Calculated properties

formula, symmetry, case, functional, result
Ag₂AsBiO₆, #5, +1.2% uniaxial strain along [100], GGA-PBEsol, "strain energy 0.765 meV atom⁻¹; uniaxial stress (+ tensile, − compressive) 1.517 GPa"
pyrite-type O₂Pb, #205, +3% shear strain between [110] and [001], GGA-PBEsol, strain energy 2.461 meV atom⁻¹; tangential stress 2.034 GPa
F₄La₂S₂Sr, #139, -1% biaxial strain in the (001) plane, r²SCAN, strain energy 1.753 meV atom⁻¹; mean in-plane stress σ∥ (positive = tensile) -1.578 GPa
AlNbO₄, #30, +2.4% uniaxial strain along [100], SevenNet-0 (machine-learned potential), "strain energy 4.751 meV atom⁻¹; uniaxial stress (+ tensile, − compressive) 6.122 GPa"